Computed values

AcZnAsO (P4/nmm, no. 129), (100) face, 4.1 Å thick; PBEsol; calculated band-gap energy 0.94 eV
VMo (P4/nmm, no. 129), (110) face, 10.8 Å thick; HSE06; calculated band-gap energy 0.00 eV
Ti6CuGa2 (P-62m, no. 189); r2SCAN; calculated band-gap energy 0.00 eV
InAl3As2Sb2 (R3m, no. 160), (11-20) face, 8.5 Å thick; HSE06; calculated band-gap energy 1.50 eV
Sc6MnGa5 (Immm, no. 71), (001) face, 6.9 Å thick; PBEsol; calculated band-gap energy 0.00 eV
Fe3Ga, (10-10) film, about 13 Å thick, with Co for the outermost Fe; HSE06; calculated band-gap energy 0.00 eV
Al2In4N4SbP (Cm, no. 8); LDA; calculated band-gap energy 0.00 eV
MgZn5O6 (C2/m); LDA; calculated band-gap energy 1.27 eV
ZrPd2Cu (I4/mmm, no. 139), (100) face, 3.9 Å thick; r2SCAN; calculated band-gap energy 0.00 eV
Cs2CdNiF6 (Fm-3m); AM05 (remark: not the ground state); calculated band-gap energy 0.78 eV
ThCr2Si2-type SrRh2As2, (100) face, 6.0 Å thick; PBEsol; calculated band-gap energy 0.00 eV
AlNbO4 (P2/c, no. 13), (001) face, 7.3 Å thick; HSE03; calculated band-gap energy 4.01 eV
La3IrAu (Cmcm, no. 63), (100) face, 8.3 Å thick; HSEsol; calculated band-gap energy 0.00 eV
Sc3SeS2 (Immm, no. 71); HSE06; calculated band-gap energy 0.00 eV
SrCaSe4 (P4/nbm, no. 125); vdW-DF-cx; calculated band-gap energy 0.40 eV
Ga2GeS (I-42d); SOGGA11-X; calculated band-gap energy 2.92 eV